N on C's site with added H near the interface of nitrided SiO2 on the polar faces of 4H-SiC, d = 6.4 Å into 4H-SiC, interface 1, 4H-SiC (0001) (Si face)/nitrided SiO2 / HSE06 (remark: one site in one model; a metastable level; the passivant doesn't stay bonded at the defect; its depth differs with its charge; this method missed its lab check) / ε(+2/+1) − E_VBM, 4H-SiC: 1.86 eV